With HSE06 hybrid DFT, we obtain for MgCd2BeS4 (space group Pc) a total magnetic moment per atom of 0.0 μB/atom.
With r2SCAN meta-GGA, we obtain for nickel zinc tin germanide (Ni8Zn6SnGe) (space group C2/m, monoclinic) a total magnetic moment per atom of 0.0 μB/atom.
Calculations on Zn4In8Se15S (space group P3m1, trigonal) with r2SCAN meta-GGA yield a total magnetic moment per atom of 0.0 μB/atom.
Calculations on WIr2 (space group Cmcm) with r2SCAN meta-GGA yield a total magnetic moment per atom of 0.0 μB/atom.
With r2SCAN meta-GGA, we obtain for Ta9W12SnBi (space group I4/mmm) a total magnetic moment per atom of 0.0 μB/atom.
With r2SCAN meta-GGA, we obtain for cesium ruthenium iridium arsenide (CsRuIr2As3) (space group P21/m, monoclinic) a total magnetic moment per atom of 0.0 μB/atom.
Calculations on copper aluminum oxide (CuAl3O6) (space group R3, rhombohedral) with r2SCAN meta-GGA yield a total magnetic moment per atom of 0.2 μB/atom.
Calculations on tantalum manganese silicide (TaMn6Si6) (space group P6/mmm, hexagonal) with r2SCAN meta-GGA yield a total magnetic moment per atom of 0.0 μB/atom.
With r2SCAN meta-GGA, we obtain for zirconium cobalt boride (Zr3Co11B4) (space group P6/mmm, hexagonal) a total magnetic moment per atom of 0.0 μB/atom.
Calculations on cubic CaSiO3 perovskite with r2SCAN meta-GGA yield a total magnetic moment per atom of 0.0 μB/atom.
With r2SCAN meta-GGA, we obtain for CaTe2O5 (space group Pbcn, orthorhombic) a total magnetic moment per atom of 0.0 μB/atom.
With r2SCAN meta-GGA, we obtain for CaSiF6 (space group P-31c, trigonal) a total magnetic moment per atom of 0.0 μB/atom.
Calculations on thallium rhenium oxide (Tl2ReO6) (space group P42/mnm, tetragonal) with r2SCAN meta-GGA yield a total magnetic moment per atom of 0.0 μB/atom.
Calculations on aluminum tin telluride (Al4SnTe4) (space group I-4, tetragonal) with r2SCAN+rVV10 yield a total magnetic moment per atom of 0.0 μB/atom.
Calculations on zirconium arsenide (ZrAs) (space group Fm-3m, cubic) with r2SCAN meta-GGA yield a total magnetic moment per atom of 0.0 μB/atom.
With r2SCAN meta-GGA, we obtain for scandium hafnium carbide (ScHf3C4) (space group C2/m, monoclinic) a total magnetic moment per atom of 0.0 μB/atom.
With r2SCAN meta-GGA, we obtain for Ce2AsO2 (space group P-3m1, trigonal) (remark: the magnetic order is undecided) a total magnetic moment per atom of 0.0 μB/atom.
With r2SCAN meta-GGA, we obtain for LiLu2CuSe4 (space group Pmc21) a total magnetic moment per atom of 0.0 μB/atom.
Calculations on Pt2P8IF23 (space group Cm, monoclinic) with HSE06+D3 yield a total magnetic moment per atom of 0.0 μB/atom.
With HSE06 hybrid DFT, we obtain for CaAs2O6 (space group Pbcn, orthorhombic) a total magnetic moment per atom of 0.0 μB/atom.
With r2SCAN+rVV10, we obtain for lithium cadmium aluminum telluride (Li2CdAl4Te8) (space group C2, monoclinic) a total magnetic moment per atom of 0.0 μB/atom.
With r2SCAN meta-GGA, we obtain for tantalum manganese antimonide (TaMnSb) (space group P4/nmm, tetragonal) a total magnetic moment per atom of 0.0 μB/atom.
Calculations on Y6Zr3N8F2 (space group R-3m) with r2SCAN+rVV10 yield a total magnetic moment per atom of 0.0 μB/atom.
Calculations on Ag3Co3TiO8 (space group P2/m) with r2SCAN+U+rVV10 yield a total magnetic moment per atom of 0.0 μB/atom.